Simulation summary

[DFT-r2SCAN] In₄LaMg₃ (No. 123): reflectance (450 nm) = 70 %, reflectance (550 nm) = 73 %, reflectance (633 nm) = 76 %, reflectance (650 nm) = 76 %
[r2SCAN + SOC] Ag₂Be₂F₇Na (No. 155): r2SCAN gap with the coupling = 2.71 eV